Simulation summary

[PBEsol] NbTa2Ru3 in Cmmm, orthorhombic (remark: doubtful: the cell and its end members may not have kept one structure): energy of mixing from NbTa5 and NbRu5 in the Cmmm structure = -155.8 meV/atom